First-principles data

PBE run on SiC [I-4m2, tetragonal], B substituting for C, under +0.5% of biaxial strain in the (001) plane, 25% B finished: length of lattice vector a = 3.112 Å, unit-cell parameter c = 4.569 Å, ⟨dNN⟩ (dopant site, 4-fold coordination) = 1.975 Å, relative change in volume per atom = 4.399 %
r2SCAN run on HfNb2Mo3N6 [P-6m2, hexagonal], C substituting for N (site 1 of 3), 16.7% C finished: D(E) averaged from about 0.4 eV below to about 0.4 eV above EF = 0.381 states/eV per atom
PET-OMAD-S (machine-learned potential) run on rhombohedral YOF(0001) surface, 6.3 Å film finished: specific surface energy = 1.11 J/m²
PET-OMat-S (machine-learned potential) run on Al4Te2SeS [Pm, monoclinic], As substituting for S, 1 in 4 finished: substitutional energy = 1.60 eV
PBE run on PbNi3SnS2 [R-3m, rhombohedral], Ga substituting for Pb, 1 in 4 finished: substitutional energy = -0.19 eV
PBE0@PBE run on YSb [F-43m, cubic] finished: calculated widest DOS gap near the Fermi level EF = 2.857 eV, calculated energy gap between occupied and unoccupied states = 2.857 eV
PET-OMat-S (machine-learned potential) run on Cd3S2Se(11-20) surface [P3m1, trigonal], 4.3 Å film finished: specific surface energy = 0.25 J/m²
PBEsol run on SnSi2C3 [Cmc21] finished: average distance d_avg from Sn to the 4 nearest atoms = 2.173 Å